Calculations on LaScTe3 (P3m1, No. 156) with B3PW91 yield a calculated VBM–CBM gap of 1.97 eV.

With SCAN, we obtain for Al2NP (R3m, No. 160) a calculated VBM–CBM gap of 0.00 eV.

With PBE0@PBE, we obtain for thortveitite-type magnesium pyroarsenate (+2% equibiaxial strain in (001)) a calculated VBM–CBM gap of 5.59 eV.

Calculations on Ge2SbAsTe5 (P3m1, No. 156) with DFT-PBEsol yield a calculated VBM–CBM gap of 0.15 eV.